Computed values

r2SCAN+rVV10 predicts that AgTe2Zn (space group I-42d) has a shear modulus of 4.8 GPa, a modulus of elasticity in tension of 14.0 GPa, a Poisson's ratio ν of 0.45, a density ρ of 6.09 g/cc, a bulk modulus −V(∂P/∂V) of 50.1 GPa and a universal anisotropy index (5G_V/G_R + K_V/K_R − 6) of 7.3.

r2SCAN+rVV10 predicts that chromium tritelluride (CrTe3) (space group P21/c) has an electron mass parallel to the b-axis of 0.49 m_e, a c-axis electron effective mass of 0.70 m_e and an electron effective mass perpendicular to the bc plane of 14 m_e.

r2SCAN gives AlCrRhTi (space group F-43m) an unscreened intraband plasma energy of 1.28 eV, a minimum unscreened plasma energy over polarizations of 1.16 eV, an energy of the lowest plasmon mode of 17.18 eV, a solar-weighted absorptance of an optically thick sample of 47 %, a visible light transmittance of a 10 nm film of 17 % and a mean imaginary dielectric constant ε₂ due to interband transitions at wavelengths of 800 to 2500 nm of 22.

r2SCAN predicts that As4Ca2Pd3Ti (space group P-4m2) has a formation energy from the elements of -0.88 eV per atom.

r2SCAN predicts that AsCu6 (space group R-3m) has a number of 3d electrons per copper atom in filled states of 9.8, a DOS-weighted average of E − E_F over occupied Cu 3d states of -3.16 eV, a number of 4s electrons per arsenic atom in filled states of 1.8, a DOS-weighted average of E − E_F over occupied As 4s states of -11.77 eV, a number of 4p electrons per arsenic atom in filled states of 4.1 and a DOS-weighted average of E − E_F over occupied As 4p states of -4.81 eV.

HSE06 predicts that salesite basic copper iodate has a computed smallest direct band-gap energy E_g,dir of 4.10 eV and a bandgap calculated with spin–orbit coupling (SOC) of 4.07 eV.

r2SCAN gives CuPt2Sc (space group I4/mmm) a density of states at the Fermi energy including spin-orbit interaction of 0.29 per eV per atom and an E_coh (SOC) of 5.44 eV per atom.

r2SCAN gives Au4Ca3Sr2 (space group P21/c) a first-neighbor distance r(Au–Au) of 2.89 angstrom, a first-neighbor distance r(Ca–Au) of 3.03 angstrom and a first-neighbor distance r(Sr–Au) of 3.26 angstrom.